Calculated properties

tetragonal Ca3ZnSn2 (space group P4/mmm) was studied in SevenNet-l3i5 (machine-learned potential), where its elastic constant C44 equals 14.62 GPa, its Poisson's ratio (Hill average) equals 0.388, its longitudinal speed of sound in a polycrystal equals 3.403 km/s, its transverse speed of sound in a polycrystal equals 1.458 km/s and its elastic Debye temperature equals 162.7 K.

Ag2CdGeSe4 (space group I-42m) (on the lattice of Ag2CdSnSe4) was studied in HSE, where its calculated smallest direct gap equals 0.771 eV.